{"compound": "gas-phase reaction CH3CH2SH + Si(NH2)4 → NH3 + Si(NH2)3(SCH2CH3)", "system": "second reactant: a molecular model of an amino group; surface modeled: silicon nitride", "method": "CCSD(T)//ωB97X-D3(BJ)", "remark": "not checked against measurements", "enthalpy of reaction at 298 K [kJ mol⁻¹]": 8.8}
{"compound": "amorphous sp²-bonded BN", "system": "one He atom, at one cell's lowest site, centred 2.76 Å from the nearest atom of the undisturbed glass, closest contact He to B 2.76 Å", "method": "r2SCAN+rVV10", "remark": "not checked against measurements; the glass is a bond-switching model", "solution energy (relative to the free gas, negative if bound) [eV]": -0.02, "zero-point energy correction to the solution energy [eV]": 0.03}
{"compound": "clean copper (111) surface", "system": "reaction Hf(NMe2)4 → C8H23HfN4* + H* (by C-H scission; Hf(NMe2)4 = tetrakis(dimethylamido)hafnium) at a full inhibitor layer of pyridine (bound by pyridine → C5H4N* + ½ H2; 4.7 per nm²), lateral cell area 1.48 nm², under 10 Pa of gas", "method": "transition-state theory on r2SCAN+rVV10", "remark": "not checked against measurements; the inhibitors move aside, over an unknown barrier; with estimated vibrations", "Arrhenius activation energy of the surface reaction starting from the adsorbed state at 250 °C [eV]": 2.56, "log₁₀ of the Arrhenius prefactor for the surface reaction starting from the adsorbed state, in s⁻¹, at 250 °C": 9.9, "log10 of the forward rate constant from the adsorbed state (s⁻¹) at 250 °C": -14.8, "log10 of the reactive sticking probability at 250 °C": -28.7}
{"compound": "H-covered Si(001)-2×1, strained by +3.0% in its plane", "system": "reaction BH3(g) + H* → BH2* + H2(g) (exchange with a surface group; the two bonds swap partners) at a surface Si atom, 2.51 nm² cell", "method": "rev-vdW-DF2//r2SCAN+rVV10", "remark": "not checked against measurements; a higher saddle may lie on the way; the saddle covers only a later part of the step", "activation energy with respect to the adsorbed reactant [eV]": 0.68, "transition state energy with respect to the isolated reactants [eV]": -0.15, "reverse activation energy from the adsorbed products [eV]": 0.08, "overall reaction barrier, maximum energy rise from any state to a subsequent state, including product desorption [eV]": 0.68}
{"compound": "In-Ga-Zn oxide (amorphous, 2:1:2 metal atomic ratio)", "system": "H atom (neighbours Zn at 1.62 Å (which has 3 O), In at 2.06 Å (4 O); nearest O at 2.48 and 2.49 Å) at interstitial H (charge -1; as H on metal; nearest metals Zn at 1.6 Å, In at 2.1 Å, Zn at 2.5 Å, Ga at 2.5 Å and Zn at 3.2 Å)", "method": "HSE06 on r2SCAN geometries", "remark": "such values missed their lab check, which had only other elements; a learned potential made the glass; usually not the lowest form at this charge; includes a lasting rearrangement of the glass", "NQCC C_Q for ²H [MHz]": 0.063, "asymmetry parameter of the nuclear quadrupole interaction": 0.29}
{"compound": "Sr2Au6Ga3", "space_group": "R-3c", "system": "r2SCAN structure", "method": "r2SCAN + Boltzmann transport with a constant mean free path", "remark": "not checked against measurements", "transverse orbital magnetoresistance ratio averaged over three axes for field times mean free path of 100 T nm [%]": 5.0, "transverse orbital magnetoresistance ratio averaged over three axes for field times mean free path of 1000 T nm [%]": 98, "orbital magnetoresistance with field parallel to current (average of three axes, B times mean free path = 100 T nm) [%]": 2.8, "orbital magnetoresistance with field parallel to current (average of three axes, B times mean free path = 1000 T nm) [%]": 37}
{"compound": "Al in place of one Ru atom 2.3 Å below the Ru(10-11) surface", "method": "rev-vdW-DF2", "Al height above the topmost atoms of the clean surface [Å]": -2.31, "off-site displacement of Al [Å]": 0.03, "closest aluminum–ruthenium contact distance [Å]": 2.60, "Bader charge of the aluminum atom [e]": 1.95, "maximum host-atom displacement [Å]": 0.04}
{"compound": "elementary step *HCl → *Cl + *H on the Si-terminated (111) surface of CoSi2", "method": "rev-vdW-DF2", "Cl-H bond length in the transition state (breaking bond) [Å]": 1.49, "ν_imag of the transition state (magnitude, slab frozen) [1/cm]": 532, "net QTAIM charge on the adsorbate in the transition state [e]": -0.21, "zero-point energy correction to the forward activation energy [eV]": -0.09}
{"compound": "tetragonal (P42/nmc) HfO2 with Ce on 6.25% of the cation sites", "system": "stress-free, one quasi-random Hf30Ce2O64 cell", "method": "r2SCAN meta-GGA", "shortest axis of the pseudocubic unit cell [Å]": 5.081, "intermediate axis length of the pseudocubic unit cell [Å]": 5.084, "largest of the three pseudocubic cell lengths [Å]": 5.220}
{"compound": "aqueous conversion of [Cu(NH2OH)(H2O)3]⁺ (roughly seesaw, singlet, ligand bound by 1 amine N, protonated at O on N) to [Cu(NH2OH)(H2O)2]⁺ (T-shaped, singlet, ligand bound by 1 amine N, protonated at O on N)", "system": "balanced by liquid water; ligand, in any protonation state: hydroxylamine", "method": "ωB97M-V/SMD//B3LYP-D4 with no outer waters", "remark": "not checked against measurements", "change in standard Gibbs free energy at 25 °C [kJ mol⁻¹]": -5.0}
{"compound": "TaC", "space_group": "Fm-3m", "system": "interstitial Cl, most stable site, Cl takes a site of C and pushes that atom out, Cl next to 6 C and 6 Ta, host C displaced off the lattice sites, Cl taken from HCl with release of H2", "method": "RPBE on rescaled r2SCAN geometries", "remark": "not checked against measurements; the small cell strains the interstitial, raising its energy", "E_sol (no ZPE) [eV]": 9.37, "zero-point-corrected dissolution energy (zero-point term from r²SCAN) [eV]": 9.38}
{"compound": "bare TiN(100)", "system": "MoCl5 adsorbed on a full inhibitor layer of 3-hexyne (bound by hexyne → C6H9* + ½ H2; 2.8 per nm²), 1.78 nm² cell, gas at 10 Pa", "method": "transition-state theory on r2SCAN+rVV10", "remark": "not checked against measurements; with estimated vibrations", "log10 θ_mol,eq (fractional, non-reactive) at 400 °C": 0.0}